DFT results

HBr-mediated Al–Sb bond scission in the AlSb model cluster Al(OH)2(H2O)-SbH2 in water, extra explicit H2O: 3, etchant: 1 mol/L, preassociated, pathway: metal binds incoming ligand first by ωB97M-V/C-PCM//B3LYP-D4 (remark: this method missed its lab check; includes the metal's uptake of water; the metal may hold too few waters) -> free energy of the pre-reaction complex with respect to the isolated reactants at 25 °C -22.7 kJ mol⁻¹, ΔG‡(TS1) vs. separated reactants (Al–Br formation, 25 °C) -21.9 kJ mol⁻¹, Gibbs free energy of the first intermediate (bond intact, new non-water ligand on the metal) relative to the separated reactants at 25 °C -19.5 kJ mol⁻¹, Gibbs energy of the Al–Sb cleavage transition state (TS2) at 25 °C measured from the reactants at infinite separation 17.6 kJ mol⁻¹, Gibbs energy of the second intermediate relative to the separated reactants (with the bond broken and a new group other than water on the metal, 25 °C) -10.7 kJ/mol, relative Gibbs energy of the third transition state (hydrogen transfer, 25 °C, separated reactants = 0) -11.2 kJ mol⁻¹
aqueous cleavage of the Si-O bond of Si(CH(CH3)2)(OH)2-OSiH3 (a cluster model of a low-k film or a silane's monolayer) by water, associative pathway in pure water, 3 extra explicit H2O by ωB97M-V/C-PCM//B3LYP-D4 (remark: this method missed its lab check) -> free energy of the pre-reaction complex with respect to the isolated reactants at 25 °C 10.1 kJ mol⁻¹, relative Gibbs energy of the intermediate adduct (25 °C, separated reactants taken as zero) 117.4 kJ mol⁻¹, Gibbs free energy of the product complex relative to the separated reactants at 25 °C 35.5 kJ mol⁻¹
the aqueous cleavage of the Ge-O bond of GeH(GeH3)2-OH (a cluster model of germanium) by HCl, 3 further explicit waters, etchant at 1 mol/L, its parts already together, associative path by r2SCAN-D4/SMD//B3LYP-D4 (remark: this method missed its lab check) -> free energy of the pre-reaction complex with respect to the isolated reactants at 25 °C 10.1 kJ mol⁻¹, ΔG‡(TS1) relative to separated reactants (Ge–Cl formation + 2 H transfers, 25 °C) 21.6 kJ mol⁻¹, relative Gibbs energy of the intermediate adduct (25 °C, separated reactants taken as zero) 2.0 kJ mol⁻¹, Gibbs free energy of the product complex relative to the separated reactants at 25 °C 1.4 kJ mol⁻¹
hydrolytic cleavage of the germanium–oxygen bond of the GeO2 model compound GeCl(OH)2-OGeH3 by H2O in an aqueous medium, associative pathway in pure water, 3 extra explicit H2O by ωB97M-V/SMD//B3LYP-D4 (remark: this method missed its lab check) -> free energy of the pre-reaction complex with respect to the isolated reactants at 25 °C 12.2 kJ mol⁻¹, ΔG‡(TS1) vs. separated reactants (Ge–O formation, 25 °C) 22.0 kJ mol⁻¹, G(first intermediate, adduct) − G(separated reactants) at 25 °C 10.6 kJ mol⁻¹, ΔG of the second intermediate vs. separated reactants (adduct, 25 °C) 24.0 kJ mol⁻¹, Gibbs free energy change for forming the third intermediate (adduct) from the isolated reactants at 25 °C 10.7 kJ mol⁻¹, G(TS4) − G(separated reactants) for Ge-O cleavage at 25 °C 28.2 kJ mol⁻¹